Simulation summary

crystal & system & theory & remark & result \\
\hline
amorphous InGaZnO4 (cooled at 270 K/ps) & Zn atom (bonded to 4 O; 3.87 Å from the defect) at an O vacancy (charge 0; the missing O was bonded to 1 In and 2 Zn; nearest metals Zn at 1.7 Å, Zn at 1.7 Å, In at 2.5 Å, Ga at 3.6 Å and Zn at 3.6 Å) & HSE06 on r2SCAN geometries & such values missed their lab check; a learned potential made the glass & ⁶⁷Zn C_Q 28.5 MHz \\
gas-phase reaction AlH2(NHtBu) → AlH + tBuNH2 & - & CCSD(T)//PBE0-D3(BJ) & not checked against measurements & enthalpy of activation at 298 K (one step) 276.8 kJ/mol \\